DFT results

Ta3NbIr5 (space group Imm2, no. 44)
functional: r²SCAN+SOC
remark: doubtful: it includes the strain energy of another functional's geometry
mixing energy relative to Ta4Ir5 and Nb4Ir5 in the I4/mmm structure: -2.846 meV atom⁻¹